Computed values

Sn3AgPt2Th2Tm (space group P3m1) | r2SCAN+rVV10 (remark: 4f levels left out) | calculated band-gap energy 0.4 eV
HgCaO2 (space group R-3m) | r2SCANh | calculated band-gap energy 3.7 eV
In4RaSe7 (space group Pc) | DFT-r2SCAN | calculated band-gap energy 1.7 eV
Ga3InS4 (space group P63/mmc) | DFT-HSE06 | calculated band-gap energy 2.2 eV
WMo2Tc (space group Fm-3m) | DFT-r2SCAN | calculated band-gap energy 0.0 eV
Sc4As3Te (space group Cmmm) | DFT-r2SCAN | calculated band-gap energy 0.0 eV
PbSrS2 (space group P4/mmm) | DFT-HSE06 | calculated band-gap energy 1.3 eV
Al7Be (space group Fm-3m) | DFT-r2SCAN | calculated band-gap energy 0.0 eV
Sc2LiF7 (space group I-4m2) | DD-RSH-CAM | calculated band-gap energy 13.2 eV
WTaKSi4N8 (space group Pmc21) | DFT-r2SCAN | calculated band-gap energy 0.5 eV
DyNiSi (space group Pnma) | DFT-r2SCAN (remark: 4f levels left out) | calculated band-gap energy 0.0 eV
SnTi2CaO6 (space group Cmc21) | DFT-r2SCAN | calculated band-gap energy 1.1 eV